Within PET-OMat-S (machine-learned potential), monoclinic InScAl₂N₄ (Pm, no. 6) is found to have a cell volume per atom of 13 Å³ per atom.